* a-HfO2 with an OH site density of 6.7 sites/nm², reaction HfCl4 → HfCl3* + Cl* at a full inhibitor layer of hexafluoroacetylacetone (enol) (bound by Hhfac + OH* → C5HO2F6* + H2O; 2.5 per nm²), less one molecule per cell,, 1.19 nm² periodic slab, gas held at 10 Pa: transition-state theory on HSE06-D3(BJ)//r²SCAN+rVV10 (remark: not checked against measurements; one patch of a glass that a learned potential made; the reference layer relaxed to a lower form; with estimated vibrations) Ea(from adsorbed state, 250 °C) in the Arrhenius rate law 0.47 eV, log10(k/s⁻¹) from the adsorbed state at 250 °C 7.4, log10 of the backward rate constant (s⁻¹) at 250 °C 4.7, log10(forward TOF / s⁻¹) at 250 °C, without the back reaction 4.1
* bare ruthenium(0001), H2O adsorbed on a full inhibitor layer of 1-hexyne (bound by BuCCH → C6H9* + ½ H2; 6.3 per nm²), 1.57 nm² supercell: r²SCAN+rVV10 (remark: this method missed its lab check on layers' densities and losses) molecular ΔE_ads (negative for binding) -0.17 eV
* pristine (100) surface of TiN, reaction [C4H10N]* + Mo(CO)6 → [C4H10N]Mo(CO)5* + CO at a full inhibitor layer of butylamine (bound by BuNH2 → C4H10N* + ½ H2; 5.6 per nm²), 1.78 nm² periodic slab, gas held at 10 Pa: transition-state theory on rev-vdW-DF2//r²SCAN+rVV10 (remark: not checked against measurements; from a constrained structure, not a true saddle; its electronic state is in doubt; the final products' energy is unknown; with estimated vibrations) log10 of the net turnover frequency in s⁻¹ at 150 °C, neglecting competing reactions -48.2, log10 of the net turnover frequency in s⁻¹ at 250 °C, neglecting competing reactions -39.4, log10 of the net turnover frequency in s⁻¹ at 350 °C, neglecting competing reactions -33.3
* chlorine-functionalized SiO2(101) in the α-cristobalite phase with 4.9 Cl per nm², reaction Cl* + RuO4 → RuO4Cl* (bound by one of its O in the place of that Cl), 1.63 nm² periodic slab, gas held at 10 Pa: transition-state theory on HSE06-D3(BJ)//r²SCAN+rVV10 (remark: r2SCAN+rVV10 missed its lab check on sticking probabilities; the product can fall back, so it assumes a further step that takes 1 s) log10 of the net turnover frequency in s⁻¹ at 150 °C, neglecting competing reactions -16.8, log10 of the net turnover frequency in s⁻¹ at 250 °C, neglecting competing reactions -15.9, log10 of the net turnover frequency in s⁻¹ at 350 °C, neglecting competing reactions -15.3, log10 of the net turnover frequency in s⁻¹ at 450 °C, neglecting competing reactions -14.8
* bare tungsten(110), reaction [C4H9S]* + Hf(OiPr)4 → OiPr* + [C4H9S]Hf(OiPr)3 (Hf(OiPr)4 = tetraisopropoxohafnium) at a full inhibitor layer of butanethiol (bound by BuSH → C4H9S* + ½ H2; 6.1 per nm²), 1.48 nm² periodic slab, gas held at 10 Pa: transition-state theory on optB88-vdW//r²SCAN+rVV10 (remark: not checked against measurements; a surface atom is drawn up, over an unknown barrier; an inhibitor lifts off the surface, over an unknown barrier; from a constrained structure, not a true saddle; the final products' energy is unknown; with estimated vibrations) log10 of the net turnover frequency in s⁻¹ at 150 °C, neglecting competing reactions -108.1, log10 of the net turnover frequency in s⁻¹ at 250 °C, neglecting competing reactions -88.5, log10 of the net turnover frequency in s⁻¹ at 350 °C, neglecting competing reactions -75.2
* bare copper(111), dicarbonyl(cyclopentadienyl)(ethyl)ruthenium adsorbed on a full inhibitor layer of aniline (bound by aniline → C6H6N* + ½ H2; 5.4 per nm²), 1.48 nm² periodic slab, gas held at 10 Pa: transition-state theory on r²SCAN+rVV10 (remark: not checked against measurements; with estimated vibrations) log10 of the equilibrium fractional coverage of the molecular (non-dissociated) precursor state at 250 °C, ignoring its reactions -10.2